formula & case & method & remark & s-orbital spin population in the atom's PAW sphere [electrons] \\
\hline
amorphous InGaZnO$_{4}$ quenched at 3 K/ps & H atom (neighbours Zn at 1.66 Å (which has 4 O); nearest O at 2.10 and 2.19 Å) at interstitial H (charge 0; as H on metal; nearest metals Zn at 1.7 Å, Ga at 2.2 Å, Ga at 2.7 Å, In at 2.9 Å and Zn at 3.2 Å) & HSE06 on r2SCAN geometries & a learned potential made the glass; this form is never the stable one in HSE06 & 0.227 \\